First-principles data

transition-state theory on RPBE with r2SCAN+rVV10's prefactor run on single W adatom on Pb-substituted Ta(110) (Pb in 1/4 of the top layer) (remark: not checked against measurements; the adatom is metastable, as it's lower once it enters or rearranges the surface; the added element's arrangement is assumed) finished: single-path hopping rate in the most favourable direction at 25 °C = 1.4e-12 s⁻¹, single-path hopping rate in the most favourable direction at 100 °C = 1.1e-07 s⁻¹, single-path hopping rate in the most favourable direction at 250 °C = 0.038 s⁻¹, single-path hopping rate in the most favourable direction at 400 °C = 46 s⁻¹
r2SCAN+rVV10 run on clean Si(111)-(2×2) with adatoms, reaction Si4H10(g) → Si2H5* + Si2H5* (dissociative adsorption; Si2H5 goes to the Si rest atom and Si2H5 to the Si adatom) at an adatom and the nearest rest atom (bare Si and bare Si), 1.54 nm² cell finished: ZPE correction to the activation barrier, relative to the adsorbed state = -0.03 eV, zero-point correction to ETS, with the separated reactants as the zero of energy = -0.03 eV, zero-point energy correction to the adsorption energy before reaction = 0.00 eV, change in zero-point energy from the separated reactants to the product = 0.03 eV
r2SCAN molecular dynamics run on initially bare Cu(111), after adding 9.1 Cl per nm², one impact of a neutral 15 eV Ar atom, incident along the normal, on a line that passes 0.84 Å from Cl 1.6 Å above the top and 0.17 Å from Cu 0.4 Å below the top, slab at 0 K (remark: one trajectory, not a mean) finished: max. Ar depth relative to the highest host atom (positive below, negative above) = -1.92 Å, projectile–Cl distance of closest approach = 1.86 Å, projectile–Cu distance of closest approach = 2.47 Å
HISS run on V_O+F near the interface of Al2O3 and As-terminated In0.5Ga0.5As(001), 1.8 Å into the amorphous Al2O3 from interface 1, the upper As-terminated (001) face of In0.5Ga0.5As against Al2O3 (remark: one site in one model; the same calculation in HSE06 missed its lab check) finished: thermodynamic charge transition level ε(+1/-1) referenced to the In0.5Ga0.5As valence band maximum = 0.64 eV
r2SCAN run on sapphire (aluminum(III) oxide), Y_Al-Mg_Al associate, charge -1, atom: O with 2 Al at 1.79 to 1.87 Å, 1 Mg at 1.97 Å and 1 Y at 2.23 Å, 2.0 Å from the defect finished: ground-state partial charge on oxygen from Bader analysis = -1.60 e, Bader charge difference Δq of O (defective minus pristine crystal) = 0.07 e
HSE06 on r2SCAN geometries run on amorphous oxide of In and Zn in the atomic ratio 5:1, In atom (bonded to 6 O; 3.73 Å from the defect) at an O vacancy (charge +2; the missing O was bonded to 1 In and 2 Zn; nearest metals In at 2.2 Å, Zn at 2.3 Å, Zn at 2.5 Å, In at 3.2 Å and In at 3.7 Å) (remark: such values missed their lab check, which had only other elements; a learned potential made the glass) finished: ¹¹⁵In quadrupolar coupling constant C_Q = -257 MHz
HISS run on wurtzite ZnO (P63mc), Si on Zn's site next to a vacancy of O, net spin 1 μB at charge +3 and 0 μB at charge +2 (remark: one charge is never the lowest (negative U); the pair isn't bound at some charges; such values missed their lab check) finished: E(q = +3, Req of q = +2) − E(q = +3, Req of q = +3) = 1.23 eV, HR factor, q = +3, starting at the q = +2 geometry = 64, effective harmonic phonon energy of the q = +3 potential energy curve in the +3/+2 configuration coordinate diagram = 17 meV, E(q = +2, Req of q = +3) − E(q = +2, Req of q = +2) = 1.08 eV, HR factor, q = +2, starting at the q = +3 geometry = 42, effective harmonic phonon energy of the q = +2 potential energy curve in the +3/+2 configuration coordinate diagram = 22 meV
harmonic transition-state theory on RPBE//rev-vdW-DF2 run on bond scission of adsorbed CH2CCH that gives CH2C* and CH* on the Al-terminated (10-11) surface of Ni2Al3 (remark: a much lower path may exist) finished: log10(kf/s⁻¹) at 200 °C = -7.7, log10(kf/s⁻¹) at 300 °C = -4.0, log10(kf/s⁻¹) at 400 °C = -1.5, log₁₀(k_−1/s⁻¹), reverse step, per site with θ = 1 for each reacting adsorbate, T = 300 °C = -11.4
optB88-vdW//rev-vdW-DF2 run on dissociation step *Hf(NH2)Br2 → *HfBr2 + *NH2 on the (100) facet of HfN terminated by both Hf and N (remark: this method puts whole depositions too far uphill) finished: surface reaction energy ΔE, each adsorbate in its own cell = 0.48 eV
HISS run on hexagonal gallium mononitride, V_N-Mn_Ga associate, net spin 3 μB at charge +2 and 4 μB at charge +1 (remark: a lower electronic state was found; from an extrapolated curve; such barriers missed their lab check, and real ones can be far lower) finished: classical activation energy for electron capture at charge +2, from the CC diagram = 1.79 eV
r2SCAN ΔSCF on r2SCAN+rVV10 geometries run on Ru(0001) (clean surface), C atom (bonded to 2 H, O and C; one of 4 alike) of intact adsorbed Hf(OEt)4, coverage 0.63 per nm² (remark: not checked against measurements) finished: core-level C 1s binding-energy shift (relative to C bonded to 2 H, O and C in gaseous Hf(OEt)4, after adding the adsorbate-free surface's work function) = -0.97 eV, initial-state part of the C 1s shift (relative to C bonded to 2 H, O and C in gaseous Hf(OEt)4, after adding the adsorbate-free surface's work function) = 1.26 eV, final-state (screening) part of the C 1s shift (relative to C bonded to 2 H, O and C in gaseous Hf(OEt)4, after adding the adsorbate-free surface's work function) = -2.23 eV
rev-vdW-DF2 run on hydroxylated bixbyite In2O3(111), with 3.4 bridging OH per nm², band of the In-O stretch of OH bonded to Hf and In (mixed with the symmetric In-O stretch of OH bonded to three In; one mode per cell) at the reacting site after the step O-H* + HfCl4 → O-HfCl3* + HCl, 1.8 nm² cell (remark: the product may have lower forms) finished: avg. bond length (stretching bonds) = 2.197 Å